AuGa (space group Pnma), (110) surface by LDA -> E<sub>surf</sub> 1.06 J m⁻²
(10-11)-oriented rhombohedral Ru<sub>4</sub>V<sub>3</sub>Si surface (space group R-3m) by r²SCAN -> E<sub>surf</sub> 2.69 J m⁻²